DFT results

the titanium vanadium selenide Ti4VSe8 in C2/m was studied in HSE06, where its theoretical energy gap equals 0.1 eV.